DFT results

Ga3AlPAs3 [R3m], -2.4% biaxial strain in the (11-20) plane / PET-OMAD-S (machine-learned potential) (remark: without LO-TO splitting) / highest zone-center phonon frequency 385 cm⁻¹
TiTaNb [P3m1] / PET-OMat-S (machine-learned potential) (remark: without LO-TO splitting) / highest zone-center phonon frequency 163 cm⁻¹